Computed values

[LAK] Mg₃LaY₂Ag₃ [Amm2] (remark: doubtful: it includes the strain energy of another functional's geometry): energy of mixing from MgLaAg and MgYAg in the P-62m structure = 8.803 meV/atom
[BEEF-vdW] Mg3La2YAg3 [Amm2] (remark: doubtful): energy of mixing from MgLaAg and MgYAg in the P-62m structure = 6.991 meV/atom